According to r2SCAN+D3(BJ), an Y-on-Mg substitution in chalcopyrite As<sub>2</sub>MgSi (on 1 of 16 sublattice sites) (remark: doubtful: it includes the strain energy of another functional's geometry) has a substitution energy of 0.47 eV.
According to r²SCAN, the (11-20) surface of La3Bi2Te (P-3m1) (9.2 Å film) has a density of states within about 0.2 eV of the Fermi level of 0.482 states/eV per atom.
According to BEEF-vdW, a Mn-on-Ti substitution in IrScTi (#157) (on 1 of 9 sublattice sites) has a density of states within about 0.4 eV of the Fermi level of 1.066 states/eV per atom, a spin polarisation near the Fermi level of -3.00 %, a net spin moment of the cell of 1.964 μB and a largest spin moment on one atom of 3.359 μB.
At the MS-PBEl level, a neutral H interstitial in MgPd14In (P4/mmm) (32-atom cell, from the pure elements) (remark: doubtful: it includes the strain energy of another functional's geometry) shows a defect formation energy of -0.02 eV.